DFT results

We ran r2SCAN on TiPbF₆ in Fm3̄m (-1.5% uniaxial deformation along [001]) and found that its E_strain is 2.060 meV atom⁻¹ and its uniaxial normal stress (compression negative) is -2.262 GPa. We ran PET-OMat-S (machine-learned potential) on Ga₃Os in P4₂/mnm ((001)-plane biaxial strain: +2.4%, cell clamped out of plane) and found that its E_strain is 17.93 meV atom⁻¹ and its mean in-plane stress (negative in compression) is 6.125 GPa. When GaAlN2 in R-3m (+1.6% uniaxial strain along [11-20]) is calculated with r2SCAN, the E_strain is 3.331 meV atom⁻¹ and the uniaxial normal stress (compression negative) is 7.352 GPa. When cubic HgTe in F4̄3m (uniaxially strained by +2% along [111], zero transverse strain) is calculated with HSEsol, the E_strain is 3.081 meV atom⁻¹ and the uniaxial normal stress (compression negative) is 1.509 GPa.